Calculated properties

Within PBEsol, the YNbN₂(100) surface (Pnma) (5.6 Å thick layer) is found to have a near-Fermi-level density of states (DOS, window half-width ≈ 0.2 eV) of 0.231 states/eV per atom.
Within r²SCAN+rVV10, ThOsSi3 (I4mm) is found to have a near-Fermi-level density of states (DOS, window half-width ≈ 0.2 eV) of 0.320 states/eV per atom.
Within r²SCAN+SOC, WRhPt (Imm2) is found to have a near-Fermi-level density of states (DOS, window half-width ≈ 0.2 eV) of 0.574 states/eV per atom and a mean magnitude of the group velocity on the Fermi surface of 5.738 10⁵ m/s.
Within PBEsol, the ScMoC₂(11-20) surface (P6₃/mmc) (4.7 Å thick layer) is found to have a near-Fermi-level density of states (DOS, window half-width ≈ 0.2 eV) of 0.472 states/eV per atom.
The (100) surface plane of Co₃B (tricobalt boride) (Pnma) (7.6 Å thick layer) was studied in r²SCAN+rVV10, where its near-Fermi-level density of states (DOS, window half-width ≈ 0.2 eV) equals 0.740 states/eV per atom, its spin polarization P close to the Fermi level equals -51.56 % and its highest spin magnetic moment among all atomic sites equals 1.903 μB.
The (100) surface of MgMo2Si2 (P4/mbm) (6.6 Å film) was studied in r2SCAN, where its near-Fermi-level density of states (DOS, window half-width ≈ 0.2 eV) equals 0.930 states/eV per atom.
the ScZrRuCo(110) surface (P4mm) (4.5 Å thick layer) was studied in r2SCAN, where its near-Fermi-level density of states (DOS, window half-width ≈ 0.2 eV) equals 0.951 states/eV per atom and its spin polarization P close to the Fermi level equals -26.17 %.
The (010) surface of Ca2AuGa (Amm2) (6.1 Å film) was studied in LDA, where its near-Fermi-level density of states (DOS, window half-width ≈ 0.2 eV) equals 0.801 states/eV per atom.
Within LDA, the MgPd₂Ga(110) surface (Fm-3m) (4.4 Å thick layer) is found to have a near-Fermi-level density of states (DOS, window half-width ≈ 0.2 eV) of 0.488 states/eV per atom.
The (100) surface of YRuSn3 (I4mm) (4.7 Å film) was studied in r2SCAN (remark: doubtful: the cells may differ in a second way, such as a distortion that only some of them made, so their differences needn't come from the stated change), where its near-Fermi-level density of states (DOS, window half-width ≈ 0.2 eV) equals 0.542 states/eV per atom.
the Mo₃N₂(10-11) surface (R-3c) (4.2 Å thick layer) was studied in HSE06, where its near-Fermi-level density of states (DOS, window half-width ≈ 0.2 eV) equals 0.343 states/eV per atom.
the V₂SnO₆(11-20) surface (P-31m) (9.7 Å thick layer) was studied in PBEsol, where its near-Fermi-level density of states (DOS, window half-width ≈ 0.2 eV) equals 0.225 states/eV per atom, its spin polarization P close to the Fermi level equals 49.36 % and its highest spin magnetic moment among all atomic sites equals 0.576 μB.
Zr₄SnC₂Sb (P-6m2) was studied in OFR2, where its near-Fermi-level density of states (DOS, window half-width ≈ 0.2 eV) equals 0.507 states/eV per atom.
Within HSE06, the Ca₂Pd₆Ga(001) surface (C2/m) (11.7 Å thick layer) is found to have a near-Fermi-level density of states (DOS, window half-width ≈ 0.2 eV) of 0.231 states/eV per atom.
Within PBEsol, the (110) surface of Ta2VFe (Fm-3m) (8.7 Å film) is found to have a near-Fermi-level density of states (DOS, window half-width ≈ 0.2 eV) of 1.272 states/eV per atom.
Within GAM, the U₂Pd₂Sn(100) surface (P4/mbm) (7.4 Å thick layer) is found to have a near-Fermi-level density of states (DOS, window half-width ≈ 0.2 eV) of 2.188 states/eV per atom, a spin polarization P close to the Fermi level of 82.28 % and a highest spin magnetic moment among all atomic sites of 3.067 μB.
Within r2SCAN, HfZrCTe (P-3m1) is found to have a near-Fermi-level density of states (DOS, window half-width ≈ 0.2 eV) of 0.212 states/eV per atom.
The (010) surface of Y2Ni3B6 (Cmmm) (4.3 Å film) was studied in PBEsol, where its near-Fermi-level density of states (DOS, window half-width ≈ 0.2 eV) equals 0.570 states/eV per atom.
The (11-20) surface of Zr3NbN4 (R-3m) (4.8 Å film) was studied in PBEsol, where its near-Fermi-level density of states (DOS, window half-width ≈ 0.2 eV) equals 0.647 states/eV per atom.
Within PBEsol, MgLaRu (P-62m) is found to have a near-Fermi-level density of states (DOS, window half-width ≈ 0.2 eV) of 0.622 states/eV per atom, a G_Hill of 22.15 GPa, a Young's modulus (Voigt–Reuss–Hill average) of 60.64 GPa, an elastic stiffness constant C11 of 90.52 GPa, an elastic stiffness constant C12 of 69.19 GPa and an elastic stiffness constant C13 of 65.17 GPa.
Within HSE06, Co₂N (dicobalt nitride) (P-31m) is found to have a near-Fermi-level density of states (DOS, window half-width ≈ 0.2 eV) of 0.569 states/eV per atom.
Within PBEsol, the YZr₃(0001) surface (P6₃/mmc) (7.8 Å thick layer) is found to have a near-Fermi-level density of states (DOS, window half-width ≈ 0.2 eV) of 1.745 states/eV per atom.
Within PBEsol, the (110) surface of ZrIrCoZn (F-43m) (4.3 Å film) is found to have a near-Fermi-level density of states (DOS, window half-width ≈ 0.2 eV) of 0.875 states/eV per atom.
Within r2SCAN, the (010) surface of Y3CoTe (P21/m) (11.6 Å film) is found to have a near-Fermi-level density of states (DOS, window half-width ≈ 0.2 eV) of 0.748 states/eV per atom.